1. HfMg₂Pd₉ [P4/mmm, tetragonal], cadmium-for-magnesium substitution, site fraction 1/4: DFT (PBEsol) substitution energy E_sub 0.8 eV
2. Y8Al [I4/mmm]: rMS-RPBEl near-Fermi-level density of states (DOS, window half-width ≈ 0.2 eV) 1.679 states/eV per atom
3. In₃La₃Rh₂ [P6̄2m, hexagonal]: hybrid DFT (HSE06) ΔE_f -0.8 eV atom⁻¹
4. kotulskite (PdTe) [P6₃/mmc, hexagonal], (101̄0) facet, t_film = 14.4 Å: WC (remark: doubtful: it includes the strain energy of another functional's geometry) γ_surf 0.6 J/m2
5. Ni6Cu4AlGa [C2/m]: hybrid DFT (HSE06) near-Fermi-level density of states (DOS, window half-width ≈ 0.4 eV) 0.268 states/eV per atom
6. FeO₆Pd₂ [P3̄1m, trigonal], nanosheet, layer count 1: LDA+U max. atomic spin moment m_s 1.998 μ_B
7. ordered Sn₀.₇₅Ge₀.₂₅O₂ [Cm, monoclinic], neutral tin vacancy (site 1 of 3), calculated in a cell of 36 atoms: DFT (r2SCAN) total magnetization of the cell 4 μ_B, max. atomic spin moment m_s 0.843 μ_B
8. CaLa₂O₂RhS₄ [P1̄, triclinic]: DFT (r2SCAN) (remark: doubtful: the cell and its end members may not have kept one structure) CaLa₂RhO₆–CaLa₂RhS₆ mixing energy (R3̄ endmembers as reference) -62.19 meV per atom
9. NbP₈V [C2, monoclinic]: PBEsol+DMFT largest lasting magnetic moment of any d shell in the paramagnetic regime 0.631 μ_B, largest instantaneous d-shell magnetic moment 1.965 μ_B, QP mass enhancement 1.429
10. Si3C4 [Imm2], N substituting for C (site 6 of 8), 12.5% N: DFT (r2SCAN) near-Fermi-level density of states (DOS, window half-width ≈ 0.4 eV) 0.045 states/eV per atom
11. Rb2Ag4S3 [C2/m], I substituting for S (site 3 of 3), 1 in 12: DFT (r2SCAN) a 18.45 Å, unit cell dimension b 4.278 Å, unit-cell parameter c 12.00 Å, average of the 3 shortest interatomic distances from the doping site 2.944 Å, change in average atomic volume 2.849 %
12. BiHfSc [P4/nmm, tetragonal]: DFT (r2SCAN) average volume per atom 24 Å³/atom
13. AuMg₈Rh₂ [C2/m, monoclinic], (001) facet, t_film = 6.2 Å: DFT (r2SCAN) calculated band gap 0.0 eV
14. Al₅As₂InSb₄ [P3m1, trigonal], selenium-for-antimony substitution (site 3 of 4), site fraction 1/12: DFT (r2SCAN) a 4.300 Å, unit-cell parameter c 20.94 Å, average of the 4 shortest interatomic distances from the doping site 2.597 Å, change in average atomic volume -0.454 %
15. HfNb₂S₈Sn [P2/m, monoclinic], neutral sulfur vacancy (next to 1 Nb and 2 Sn), vs. pure elements, 24 atoms/cell: PET-OMat-S (machine-learned potential) (remark: doubtful: it includes the strain energy of another functional's geometry) formation energy 0.8 eV
16. Ag₉Al₂Sn [P4/mmm, tetragonal], neutral silver vacancy (site 3 of 4), calculated in a cell of 24 atoms: DFT (r2SCAN) mean outward relaxation of the nearest neighbours around the defect -0.061 Å, max. displacement of host atoms 0.105 Å